First-principles data

formula, system, method, "entropy of activation at 298 K and 1 bar (singlet pathway, from separated reactants) [J/(mol K)]", change in zero-point energy on going from the free reactants to the singlet transition state [kJ/mol]
metathesis reaction GeCl₄ + SiH(CH₃)₃ → GeHCl₃ + SiCl(CH₃)₃ in the gas phase, -, ωB97X-D3(BJ), -155.5, 2.6
the gas-phase reaction Si(CH3)3(NHSi(CH3)3) + cyclo[OSiH2OSiH2OSiH2] → Si(CH3)3(NHSiH2OSiH2OSiH2OSi(CH3)3), second reactant: a molecular model of a siloxane ring of three Si; surface modeled: silica, ωB97X-D3(BJ), -227.7, 13.8
the gas-phase silylation ZrCl4 + SiH4 → Zr(SiH3)Cl3 + HCl, -, ωB97X-D3(BJ), -122.5, -2.8
gas-phase reaction Si(CH3)3(N(CH3)2) + Si(OH)(CH3)(OSiH3)2 → Si(CH3)(OSiH3)2(OSi(CH3)3) + HN(CH3)2, second reactant: a molecular model of a silanol beside a methyl; surface modeled: a low-k organosilicate, ωB97X-D3(BJ), -227.5, 13.4